ωB97M-V//r²SCAN+rVV10 with a CCSD(T) cluster correction gives the etch step (*O)2Si(OH)2 + HF(g) + HF(g) → (*O)SiF(OH)2 + *OH + HF(g) (HF breaking the Si-O back bond, with a second HF as the proton's relay) on α-quartz SiO2(0001) with 9.7 geminal silanols per nm² (1.44 nm² cell) (remark: r2SCAN+rVV10 missed its lab check on barriers; a higher saddle may lie on the way; a lower path may exist; the saddle covers only a later part of the step; the saddle covers only part of the step) a transition-state energy relative to the adsorbed products of 0.76 eV.
rev-vdW-DF2//r²SCAN+rVV10 gives the reaction PH3(g) → PH2* + H* (dissociative adsorption) at two neighbouring rebonded atoms at a step's foot (bare Si and bare Si) on adsorbate-free Si(001)-2×1 with SB steps in the rebonded configuration (surface supercell of 4.73 nm²) (remark: r2SCAN+rVV10 missed its lab check on barriers; a structure isn't fully relaxed; its electronic state is in doubt; other bonds change too; the steps were kept buckled, though a level form with spins is lower in some methods) a reverse reaction barrier of 1.33 eV.
HSE06 predicts that oxygen vacancy (V_O) close to the interface between amorphous SiO2 and amorphous InGaZnO4 (3.1 Å into the amorphous InGaZnO4 from interface 2, total charge +2, reaction: H in the O vacancy + H on a nearby anion → the vacancy + H2) (remark: one path at one site in one model; the H2 is bound to the site; the end is hardly a minimum; not checked against measurements) has an activation energy of the reverse reaction of 0.01 eV.
r²SCAN gives a Si dangling bond (backed by two Si and one Ge, a model of the Pb1 centre) near the interface of SiO2/Si0.75Ge0.25(001) strained to Si (1.0 Å into the Si0.75Ge0.25 from interface 1, total charge 0, reaction: Si• + HF → Si-F + H) (remark: one path at one site in one model; a route with other bond changes is lower; an end point may not be fully relaxed; more than one step, with one saddle converged; not checked against measurements) an activation energy of the reverse reaction of 1.13 eV.